- Rh$_6$Al$_2$B (Fm-3m, #225): r²SCAN density of states N(E) averaged over approximately E$_F$ ± 0.2 eV 0.665 states/eV per atom
- Pd$_8$In (I4/mmm, #139): HSE density of states N(E) averaged over approximately E$_F$ ± 0.2 eV 0.796 states/eV per atom
- In5Al2PAs6 (Imm2), Hf substituting for In (site 2 of 5), 1 in 10: B3LYP theoretical energy gap between occupied and unoccupied states 0.000 eV
- Ti2VC3 (I4/mmm), N substituting for C (next to 5 Ti and 1 V), 16.7% N: BEEF-vdW density of states N(E) averaged over approximately E$_F$ ± 0.4 eV 0.421 states/eV per atom
- MoBr3 (Pmmn), neutral Br vacancy (site 3 of 4), 32-atom cell: r²SCAN+rVV10 net μ$_{spin}$ per cell 0.993 μB, maximum local spin moment 2.217 μB
- Co$_2$PtAl$_3$ (110) (P4/mmm, #123), slab thickness = 7.9 Å: r²SCAN ⟨d$_{NN}$⟩ 2.476 Å, z$_{max}$ − z$_{min}$ of the slab's atomic positions 6.242 Å, min. internuclear distance 2.404 Å
- Ti4NiAgAl6 (Imm2), neutral O interstitial, 24-atom cell: r²SCAN density of states N(E) averaged over approximately E$_F$ ± 0.4 eV 0.542 states/eV per atom
- AgCu$_2$SnSe$_4$ (I-42m, #121), neutral Sn$_\text{Se}$ center, supercell of 32 atoms: r²SCAN density of states N(E) averaged over approximately E$_F$ ± 0.4 eV 0.376 states/eV per atom
- gamma-MnO2 (C2/m), (001) surface, 10.5 Å film: HSE (remark: not the ground state) IP 8.48 eV
- perovskite YTiO3 (Pnma), Mg substituting for Y, 1 in 8: r²SCAN net μ$_{spin}$ per cell 7 μB, maximum local spin moment 0.668 μB
- RhPtPd2Ga2, (110) film, about 7 Å thick (on the ordered crystal's own axes), with In for the outermost Ga: GGA-PBEsol ⟨d$_{NN}$⟩ 2.522 Å, thickness d from the bottommost to the topmost atom 6.540 Å, nearest-neighbour distance from a substitution site to the rest of the slab 2.665 Å
- MgZr$_2$ (10-11) (C2/m, #12), slab thickness = 10.9 Å: GGA-PBEsol E$_{vac}$ − E$_F$ 3.88 eV
- Sr$_2$Ni$_3$ (110) (Cmce, #64), slab thickness = 6.7 Å: HSE12 density of states N(E) averaged over approximately E$_F$ ± 0.4 eV 0.422 states/eV per atom
- CuSbSe (010) (Pnma, #62), slab thickness = 10.2 Å: r²SCAN theoretical energy gap 0.00 eV
- CuCd$_2$InS$_4$ (100) (I-42m, #121), slab thickness = 8.5 Å: r²SCAN theoretical energy gap 1.15 eV
- ScSbSe (P4/nmm, #129): GGA-PBEsol volume per atom 22.3 Å3/atom
- PdGa4Al (I4/mcm), neutral Pd-on-Ga antisite, 24-atom cell, from the pure elements: GGA-PBEsol defect formation energy -0.58 eV
- BaNbP2O8 (C2/m), neutral O interstitial, 36-atom cell, from the pure elements: optB88-vdW (remark: doubtful: it includes the strain energy of another functional's geometry) defect formation energy -3.24 eV
- bismuth selenoiodide (BiSeI) (Pnma, #62): GGA-PBEsol (remark: doubtful) orientationally averaged effective hole mass (harmonic average) 0.825 m_e
- RhPd$_3$Ge$_4$ (Pm, #6): r²SCAN length of lattice vector a 5.730 Å, lattice parameter b 3.511 Å, cell parameter along the c axis 6.293 Å
- AuBiTe$_3$ (Cmc2$_1$, #36): GGA-PBEsol (remark: doubtful: the gap is so narrow that the bands may be inverted) orientationally averaged effective hole mass (harmonic average) 0.262 m_e
- MoPd$_6$Al (P4/mmm, #123), Pb$_\text{Mo}$ center, sublattice concentration 1/4: r²SCAN ΔE$_{sub}$ -1.05 eV
- TiSn$_3$S$_7$Te (P3m1, #156), Se$_\text{S}$ center (site 2 of 7), sublattice concentration 1/21: r²SCAN density of states N(E) averaged over approximately E$_F$ ± 0.4 eV 0.269 states/eV per atom
- La$_2$Ag$_3$CuAl$_4$ (P-4m2, #115): r²SCAN+SOC density of states N(E) averaged over approximately E$_F$ ± 0.4 eV 0.587 states/eV per atom